Computed values

When Ag2HgGeSe4 (I-42m) is calculated with r²SCAN+rVV10, the reflectance (450 nm) is 24 %, the reflectance (550 nm) is 30 %, the reflectance (633 nm) is 29 % and the reflectance (650 nm) is 30 %. When HfAuIn2 (P4/mmm) is calculated with DFT-r2SCAN, the reflectance (450 nm) is 55 %, the reflectance (550 nm) is 57 %, the reflectance (633 nm) is 57 % and the reflectance (650 nm) is 57 %.